First-principles data

α-cristobalite SiO$_2$(101) (4.9 single silanols per nm²) with adsorbed Al$_2$Cl$_6$, coverage 0.61 × 10¹⁴ cm⁻², molecular state by r2SCAN+rVV10 (remark: this method missed its lab check; partly dissociated, with a bond stretched by over 18%; at best metastable, as a reacted form is lower in r2SCAN+rVV10) → adsorption energy (negative if bound) -1.37 eV
Ni(EtCp)2 adsorbed on Ni/Si-terminated NiSi(111) by r2SCAN+rVV10//rev-vdW-DF2 (remark: the same calculation in rev-vdW-DF2 missed its lab check) → adsorption energy (negative if bound) -2.03 eV, formation energy (against Ni(s), CH4(g) and H2(g)) 14.60 eV